1. YLiAu4 (space group R3m): HSEsol density of states within about 0.2 eV of the Fermi level 0.448 states/eV per atom
2. Ti$_2$Mg (space group No. 63): PBEsol density of states within about 0.2 eV of the Fermi level 1.201 states/eV per atom
3. ScGaSb$_2$Te$_6$ (space group No. 160): LDA (remark: doubtful) density of states within about 0.2 eV of the Fermi level 0.347 states/eV per atom
4. MoMn$_5$ (space group No. 12): PBEsol density of states within about 0.2 eV of the Fermi level 1.399 states/eV per atom, spin polarisation near the Fermi level 37.24 %, shear modulus (Hill average) 86.33 GPa, Young's modulus (Hill average) 232.9 GPa, largest spin moment on one atom 1.592 μB, Poisson's ratio (Hill average) 0.349